Simulation summary

With r2SCAN+rVV10, we obtain for orthorhombic K2NaLiSe2 (Ibam) a number of electrons in occupied 3p states per K atom of 6.0, a barycentre of the filled part of the K 3p band referenced to the valence band edge E_v of -13.41 eV, a number of electrons in occupied 4p states per Se atom of 5.4 and a barycentre of the filled part of the Se 4p band referenced to the valence band edge E_v of -0.81 eV.